Formula & Space group & Theory & Remark & Computed band gap [eV] \\
\hline
Ca$_{2}$Nd$_{2}$Mn$_{2}$O$_{9}$ & P321 & HSE06 & 4f levels left out & 4.16 \\